Computed values

Task: estimate the PBEsol result for B diffusion along the (11-22)[1-100] symmetric tilt grain boundary in hcp Ru (remark: the same calculation in r2SCAN missed its lab check).
Answer: energy change on segregation from the lowest-energy site in bulk Ru (negative if energetically favourable) -1.62 eV